First-principles data

r2SCAN molecular dynamics gives the recoil ejection of AlF from the surface of aluminum (111) (clean starting surface, added fluorine coverage 1.2 nm⁻²) (T = 0 K, supercell area 0.83 nm², one trajectory following a 2.57 eV outward normal recoil of the whole AlF species, with its Al atom 1.69 Å deeper than the topmost atom and 6 Al–Al bonds to the surface) a force pulling the AlF back (at 16.17 fs) of 0.45 eV/Å, a force pulling the AlF back (at 33.45 fs) of 1.21 eV/Å, a force pulling the AlF back (at 52.62 fs) of 1.37 eV/Å, a force pulling the AlF back (at 75.51 fs) of 1.08 eV/Å, a force pulling the AlF back (at 108.2 fs) of 0.50 eV/Å and a force pulling the AlF back (at 157.23 fs) of 0.20 eV/Å.